We ran HSE06 hybrid DFT on Y2O4 [No. 12] (remark: without LO-TO splitting) and found that its maximum zone-center phonon frequency (no LO-TO splitting) is 989 cm^-1.